DFT results

(-111) surface of monoclinic HfO2, originally clean, then Br-substituted (O replaced by 2 Br, 0.8 per nm²), recoil ejection of HfBr from the surface, kick along the outward normal to the group HfBr as a whole with ligands that it shared with its neighbours, which has 6 Hf-O and 1 Br-Hf bonds to the surface and whose Hf lies 2.67 Å below the highest atom, 1.31 nm² cell at 0 K, one trajectory after a recoil of 20.61 eV, the departing fragment being the kicked atoms with any ligands that hung on them, less any that have broken away by r²SCAN molecular dynamics => normal-component kinetic energy of the leaving fragment at 120.48 fs 6.35 eV, normal-component kinetic energy of the leaving fragment at 143.96 fs 5.28 eV, normal-component kinetic energy of the leaving fragment at 170.73 fs 4.33 eV, normal-component kinetic energy of the leaving fragment at 199.67 fs 3.62 eV, normal-component kinetic energy of the leaving fragment at 229.71 fs 3.21 eV, normal-component kinetic energy of the leaving fragment at 262.84 fs 3.43 eV
surface reaction SiOC(CH3)(CHC(CH3)(O))(ads) → acac(ads) + Si(ads) on Rh(100), acac: acetylacetonate by optB88-vdW//rev-vdW-DF2 (remark: not checked against measurements) => ΔE of reaction with adsorbates at infinite separation -0.12 eV
α-cristobalite SiO2(101) with 4.9 single silanols per nm², band of the umbrella of CH3 bonded to Si (2 modes per cell) at the reacting site after the step O-H* + SiMe3(NEt2) → O-SiMe2(NEt2)* + CH4, 1.6 nm² cell by PBEsol (remark: such values missed their lab check in r2SCAN+rVV10; the product may have lower forms) => intensity-weighted harmonic frequency ΣI_iω_i/ΣI_i 1218 cm-1
tungsten in Im-3m, periodically ordered alloy containing 1 Hf_W per 16 W lattice sites, neutral W15Hf cell of symmetry Pm-3m, in tension along [100], other stresses relaxed by RPBE => true tensile stress σ at ε = 15% 26.7 GPa, true tensile stress σ at ε = 17.5% 26.4 GPa, true tensile stress σ at ε = 20% 24.5 GPa
IGZO in P2/m, Hf-on-In substitution paired with a vacant Ga site, with its cations ordered, on the In site with 6 O neighbours at a mean 2.19 Å, net spin 3 μB at charge +3 and 2 μB at charge +2 by DD-r²SCAN (remark: the same atoms are lower as another defect; the spin is unsure; an unsure charge correction) => configuration coordinate displacement ΔQ for the +3/+2 transition 3.75 amu^½ Å, largest shift in atomic position between the relaxed +3 and +2 charge states 0.27 Å
isolated Zr adatom on Ru(0001) at an A step (square microfacet) by RPBE (remark: the same calculation in r2SCAN+rVV10 missed its lab check on barriers) => Ed on the upper terrace (hop mechanism) 0.305 eV, Ed for hopping along the lower side of the step edge 0.535 eV, step-edge crossing barrier for a downward hop, referenced to the adatom at the upper edge 0.627 eV, excess energy of the hop-down transition state over the terrace-hop transition state 0.755 eV, step-down diffusion barrier via atomic exchange, relative to the upper-edge site 0.353 eV, additional step-edge barrier for exchange descent, taken as descent saddle energy minus terrace saddle energy 0.480 eV
monoclinic gallium oxide, C-on-O substitution paired with a Cl-on-O substitution, charge 0, spin 1/2, on the O site with 3 Ga at a mean 1.91 Å and the O site with 4 Ga at a mean 2.01 Å, about Cs symmetry, nucleus: Ga with 3 O at 1.84 to 1.88 Å and 1 C at 1.91 Å, 1.91 Å from the atom with the most spin by PBEsol on HSE06 geometries (remark: this charge is never the stable one; the isotropic part lacks core polarization) => ⁶⁹Ga isotropic hyperfine coupling -118 MHz, b(⁶⁹Ga) (axial hf term, A∥ = a + 2b) 5.99 MHz
reconstructed amorphous Al2O3 with F, one impact of a neutral 15 eV Ar atom, incident along the normal, aimed at a point 0.1 Å from the middle of the widest gap between the top atoms, on a line that passes 0.39 Å from Al 1.4 Å below the top and 1.55 Å from O 0.9 Å below the top, slab at 0 K by r²SCAN molecular dynamics (remark: one trajectory, not a mean; a learned potential made the glass) => largest recoil energy imparted to any one fluorine atom of the target 0.15 eV
4H-SiC(000-1):H (1 H per top C), etch step (*Si)CH3 + *Si-H → *Si-*Si + CH4(g) (CH4 leaving, with a neighbour's H; once the site has reacted with 2 H2), 0.98 nm² cell by transition-state theory on RPBE//r²SCAN+rVV10 (remark: r2SCAN+rVV10 missed its lab check on barriers; on the hexagonally stacked one of this polytype's two terraces) => log10(k/s⁻¹) for barrier crossing at 25 °C -2.4, log10(k/s⁻¹) for barrier crossing at 250 °C 4.6, log10(k/s⁻¹) for barrier crossing at 600 °C 8.5
zinc-blende ZnSe in F-43m, Al on Zn's site, charge +1 by HSE06 => Al self-force constant (same in all directions) 10.4 eV/Å²
zinc-blende gallium arsenide in F-43m, C-on-As substitution paired with a vacant Ga site, net spin 0 μB at charge 0 and 1 μB at charge -1, in a metastable form at charge -1 by DD-r²SCAN (remark: the same atoms are lower as another defect; the pair isn't bound at some charges; such values missed their lab check) => Franck–Condon relaxation energy in charge state 0 after a vertical transition from charge state -1 0.39 eV, Huang–Rhys factor S for relaxation in charge state 0 from the geometry of charge state -1 32, ħω_eff, charge state q = 0, along the 0/-1 configuration coordinate 12 meV, Franck–Condon relaxation energy in charge state -1 after a vertical transition from charge state 0 0.50 eV, Huang–Rhys factor S for relaxation in charge state -1 from the geometry of charge state 0 39, ħω_eff, charge state q = -1, along the 0/-1 configuration coordinate 12 meV
Si2H6(ads) → SiH3SiH2(ads) + H(ads) on NbSi2(10-12) (Si termination, Si precoverage 13.7 nm⁻²), 1.53 nm² cell by rev-vdW-DF2 (remark: not checked against measurements; the layer has a lower arrangement that the search missed) => ΔE of reaction with adsorbates at infinite separation -0.90 eV
RuTi in Pm-3m, Cr in solid solution, rich limits set by the pure elements or spontaneous vacancies, ignoring other compounds by r²SCAN (remark: this method missed its lab check; this route is in doubt) => Q (V_Ru mechanism, equilibrium, Ru-rich, from the most stable site) 8.42 eV, equilibrium Ea for Ti-vacancy-assisted diffusion from the ground-state site, Ru-rich 4.76 eV, equilibrium Ea for Ru-vacancy-assisted diffusion from the ground-state site, Ti-rich 5.47 eV, Q (V_Ti mechanism, equilibrium, Ti-rich, from the most stable site) 8.60 eV